Calculated properties

r²SCAN gives EuPtGe3 (I4mm) a formation energy from the elements of -0.69 eV per atom.
r²SCAN predicts that Mn2N2Zn (I4/mmm, no. 139) has a density ρ of 6.23 g/cm³, a formation energy ΔEcp relative to the most competing phases of 139 meV per atom, a cohesive energy per atom of 3.83 eV per atom and a N(EF) of 0.24 per eV per atom.
r2SCAN+rVV10 gives AgNdSe2 (P-421m, no. 113) a formation energy from the elements of -1.41 eV per atom.
HSE gives SrHf(BO3)2 (P-31c) a computed band-gap energy of 6.92 eV.
HSE06 with spin-orbit coupling predicts that Cs2NiAs2 (Cmcm) has a computed band-gap energy of 1.57 eV.
HSE06+D3 predicts that ClI2O3S (P-1, no. 2) has a formation energy from the elements of -0.63 eV per atom.
r2SCAN+U predicts that BaNi2O4 (P6322, no. 182) has a density ρ of 4.87 g/cm³ and a formation energy ΔEcp relative to the most competing phases of 220 meV per atom.
r²SCAN predicts that TiPt (Cmcm) (no spin) has a G-modulus of 66 GPa and a Young's modulus (Y) of 176 GPa.